First-principles data

[TASK] Fe2O7P2 (space group P21/c, #14), point defect Cu_i[0], supercell of 44 atoms: total spin moment m_s of the cell = 31 μ_B, max. atomic spin moment m_s = 3.756 μ_B
[HSE06] AlCa3Na3Sb4 (space group P63mc, #186), point defect H_i[0], supercell of 44 atoms (remark: doubtful): total spin moment m_s of the cell = 0.500 μ_B, max. atomic spin moment m_s = 0.031 μ_B